First-principles data

[r²SCAN+U] CoFe3O6 in C2: density = 5.33 g cm⁻³
[DFT (r2SCAN)] cerium magnesium aluminum carbide (CeMgAl₄C₄) in P3̄m1: total magnetic moment per atom = 0.01 μB per atom